Simulation summary

HSE06 predicts that LiAg3I4 [C2/m] has a calculated VBM–CBM gap of 2.34 eV.

r2SCAN+D4 gives ordered Al0.75In0.25As [P-43m] a calculated VBM–CBM gap of 1.91 eV.

PBE gives MoSiC2 [P-4m2] a second-order elastic constant C13 of 165.7 GPa, a second-order elastic constant C33 of 340.8 GPa and a second-order elastic constant C44 of 67.47 GPa.

PBEsol+D3(BJ) gives GaAlNP [R3m] (at 5 GPa) a min. optical phonon freq. at Γ (imag. as negative) of 104.0 cm^-1.

PBEsol gives Fe5Ni3 [C222] a first-shell Ni bond distance (max.) of 2.507 Å.

PBE gives a freestanding sheet of NbTe2 a work function φ of 5.02 eV.

PBEsol gives WHf2SiO8 [Pm] (at 1.5 GPa) a calculated VBM–CBM gap of 0.00 eV.

PBE gives MnCoPd3Ni3 [P4mm] (uniaxial strain ∥ [001]: +1%) a mean transverse strain ε_trans of -0.369 %.